Computed values

* hydroxylated monoclinic ZrO2(-111), with 4.5 bridging OH per nm², surface Zr atom (bonded to 6 O, and to O of the adsorbate; 1.2 Å below the adsorbate-free surface's top heavy atom) beside intact adsorbed Hf(MeCp)2Me(OMe), coverage 0.75 per nm²: r2SCAN on r2SCAN+rVV10 geometries Bader charge of Zr (ground state) 2.71 e, Bader charge of Zr (with the core hole, counting its charge) 2.74 e
* ZrSiO4 (space group I41/amd), Al on Si's site next to a vacancy of O, charge +1, atom: Zr with 7 O at 2.02 to 2.28 Å, 2.3 Å from the defect: r2SCAN Bader charge of Zr (ground state) 2.71 e, change in the Bader charge of Zr (from the perfect crystal) -0.04 e